DFT results

## Sn7PbO12 [P1]
LDA results
remark: doubtful: it includes the strain energy of another functional's geometry
enthalpy of mixing ΔH_mix from the P21/c end members Pb2O3 and Sn2O3: 55.44 meV/atom